Calculated properties

1. first transition state in the aqueous cleavage of the Zr-N bond of Zr(OH)3-NHZr(OH)3 (a cluster model of the oxidised surface of a nitride of Zr) by H3PO4, 3 further explicit waters, etchant at 1 mol/L, a path on which the metal first binds the new group; at this point: Zr-O forms: ωB97M-V/SMD//B3LYP-D4 Wiberg bond order between the central Zr and the leaving N 0.54, IAO charge on the central Zr atom 1.80 e, IAO atomic charge on the departing N atom -0.99 e, Wiberg index for the partially formed Zr-O bond 0.05